Simulation summary

r²SCAN+rVV10 gives In2Ga2GeSiAs3P (Cm, No. 8) a formation energy from the elements of -0.27 eV atom⁻¹.
r²SCAN predicts that YPt2B2C (I4/mmm) has a formation energy from the elements of -0.70 eV atom⁻¹.
HSE gives potassium magnesium sulfide (K4MgS3) (C2/m, No. 12) a computed band gap of 3.44 eV.
r²SCAN+U gives PbV4O9 (P4/n) (temperature: 300) (remark: without scattering by spins) a r2SCAN+U Boltzmann-transport lattice thermal conductivity κl along the highest-κ direction at room temperature of 5.22 W m⁻¹ K⁻¹, an orientation-averaged κph at room temperature with all elements monoisotopic (Boltzmann transport, r2SCAN with a Hubbard U correction) of 4.24 W m⁻¹ K⁻¹, a κph,a (300 K, r2SCAN+U BTE) of 5.22 W m⁻¹ K⁻¹, a lattice contribution to the thermal conductivity along b at room temperature (Peierls–Boltzmann equation, r2SCAN with a Hubbard U correction) of 5.22 W m⁻¹ K⁻¹ and a lattice thermal conductivity along the c axis at room temperature (BTE, r2SCAN+U) of 2.19 W m⁻¹ K⁻¹.
r²SCAN gives BaSiBr (I-4, No. 82) a shear modulus of 6 GPa and a Young modulus of 14 GPa.
HSE gives CsCuO2F4 (C2/m, No. 12) a computed band gap of 2.83 eV.
r²SCAN gives Zn2SnSiP4 (I-4) (temperature: 300) a max. principal κL (300 K, BTE, r2SCAN) of 28.40 W m⁻¹ K⁻¹, an average lattice thermal conductivity κL at room temperature without isotope scattering (Boltzmann transport equation, r2SCAN) of 28.77 W m⁻¹ K⁻¹, a r2SCAN BTE 4ph share of heat-carrying phonon scattering at room temperature of 8.1 %, a phonon mean free path at 50% cumulative lattice thermal conductivity at room temperature (BTE, r2SCAN) of 513.3 nm, an aa component of the lattice thermal conductivity tensor at room temperature (BTE with r2SCAN force constants) of 28.40 W m⁻¹ K⁻¹ and a κL along b at room temperature (r2SCAN, phonon BTE) of 28.40 W m⁻¹ K⁻¹.
r²SCAN+rVV10 predicts that the NF3 (01-18) surface (R3c, No. 161) has a surface energy per unit area of 0.07 J/m².